NbRhIrCu (space group F-43m); DFT-r2SCAN; formation enthalpy: -0.4 eV/atom
Ba2RhNbO6 (space group P63/mmc); DFT-r2SCAN; formation enthalpy: -2.7 eV/atom
Fr2PuI6 (space group Fm-3m); r2SCAN+rVV10; formation enthalpy: -1.5 eV/atom
MgNiSnO(PO4)2 (space group Pnma); r2SCAN+U; formation enthalpy: -2.3 eV/atom
AgCu3O2 (space group R-3m); DFT-r2SCAN; formation enthalpy: -0.4 eV/atom
Sr3Ni6Si2P4 (space group Immm); DFT-r2SCAN; formation enthalpy: -0.8 eV/atom
Sr6PtAu3 (space group P21/c); DFT-r2SCAN; formation enthalpy: -0.7 eV/atom
KAsP2O8 (space group P-3); DFT-r2SCAN; formation enthalpy: -2.1 eV/atom
C10H4O2S4 (space group P-1); r2SCAN+rVV10; formation enthalpy: -0.1 eV/atom
Ca5MnPb3 (space group P6_3/mcm); DFT-r2SCAN; formation enthalpy: -0.5 eV/atom
CeMnO4 (space group I-4m2); r2SCAN+U; formation enthalpy: -2.5 eV/atom
Pt3Bi2 (space group Ibam); DFT-r2SCAN; formation enthalpy: -0.1 eV/atom